Calculated properties

Q: What does r²SCAN give for Sr3Al2P4 (C2/c)?
A: The volume per atom is 25 Å3/atom.

Q: What does r²SCAN give for RbPd2Tl2 (#139)?
A: The formation enthalpy is -0.1 eV per atom.

Q: What does r²SCAN give for Mn2BeAl (Fm-3m)?
A: The volume per atom is 12 Å3/atom.

Task: estimate the r2SCAN+D4 result for Ti2RhIrBi2 (#115).
Answer: formation enthalpy -0.6 eV per atom

Task: estimate the r²SCAN result for zirconium nitride bromide (ZrNBr) (#59).
Answer: ρ_calc 4.57 g/cm^3, energy relative to competing phases 21 meV atom⁻¹ and atomisation energy per atom 5.82 eV per atom

Task: estimate the PBE result for LiMnPtSn (#216).
Answer: maximum local magnetic moment 3.82 Bohr magnetons, saturation magnetization 0.73 T, magnitude of the spin polarization at the Fermi level 98 % and energy by which FM order is favored over the best competing order 146 meV per magnetic atom

Q: What does r2SCAN+U give for Sr2CrTaO6 (#225)?
A: The magnetic moment is 0.0 Bohr magnetons per atom.

Task: estimate the r2SCAN+rVV10 result for LaAlSiTe (#164).
Answer: volume per atom 29 Å3/atom

Q: What does r²SCAN give for CaNiSbH (Pnma)?
A: The ρ_calc is 5.76 g/cm^3, the atomisation energy per atom is 3.51 eV per atom and the density of states at the Fermi energy is 0.33 per eV per atom.

Task: estimate the r²SCAN result for mu-Ta6Fe7.
Answer: magnetic moment 0.0 Bohr magnetons per atom

Q: What does r²SCAN give for YbOs2 (#194) (no spin)?
A: The rigidity modulus is 57 GPa and the Young's modulus E is 157 GPa.

Task: estimate the an optimally tuned hybrid (PBE-based) result for orthorhombic perovskite caesium lead chloride.
Answer: optimally tuned short-range exact-exchange fraction 43.7 % and Wannier spread Ω of the orbital used for tuning 1.75 Å²

Q: What does r²SCAN give for Ti2VC2 (Fddd)?
A: The magnetic moment is 0.0 Bohr magnetons per atom.

Task: estimate the r²SCAN result for magnesium tetraboride (MgB4) (#62).
Answer: computed smallest valence-to-conduction band separation at the same k-point 0.86 eV

Task: estimate the r²SCAN result for γ-dicalcium germanate.
Answer: r2SCAN electronic dielectric constant 3.01

Task: estimate the r²SCAN result for Tl2BaTe4 (#125).
Answer: magnetic moment 0.0 Bohr magnetons per atom